Q: What does r²SCAN+U give for Gd3O6Ti [R3]?
A: The volume is 13.9 Å³/atom.